Simulation summary

crystal	symmetry	case	method	remark	result
Mg$_4$Pt$_3$	R$\bar{3}$m, rhombohedral	(0001) surface, 14.1 Å slab	r²SCAN	-	surface energy 0.98 J/m²
Sr2Pt3AuSi4	P-4m2	neutral Au vacancy, 40-atom cell	OFR2	-	density of states within about 0.4 eV of the Fermi level 0.444 states/eV per atom
Ir3Ni7	C2/m	(110) surface, 10.4 Å film	HSE06	doubtful: it includes the strain energy of another functional's geometry	surface energy 2.54 J/m²
Ca2AlTaO6	P21/c	-	mTASK	doubtful	hole mass (harmonic mean over directions) 3.257 m_e
PtAg	P4/nmm, tetragonal	(110) surface, 3.9 Å slab	HSE06	-	work function 5.07 eV
TiMo$_5$IrAg	Pmm2, orthorhombic	neutral Va$_\text{Mo}$ center (site 1 of 3), supercell size: 32 atoms	r2SCAN+SOC	-	density of states within about 0.4 eV of the Fermi level 0.926 states/eV per atom
Rb2TiF5	Immm	(010) surface, 15.8 Å film	SCAN+rVV10	-	magnetic moment 0.12 μB per atom
CaF$_2$	P$\bar{6}$2m, hexagonal	neutral Va$_\text{Ca}$ center (site 1 of 2), fluorine-rich, 27 atoms/cell	r²SCAN	-	formation energy 2.41 eV